ordered Ba0.5Sr0.5F2 (P-6, #174)
functional: r²SCAN
formation energy: -4.18 eV per atom

RbZnScF6 (Imma), no spin
functional: r²SCAN
formation energy: -3.44 eV per atom

Y2FeBr2 (R-3m, #166), NM calculation
functional: r²SCAN+rVV10
formation energy: -0.80 eV per atom

Lu3H2O3F (P42mc)
functional: r²SCAN+rVV10
formation energy: -3.04 eV per atom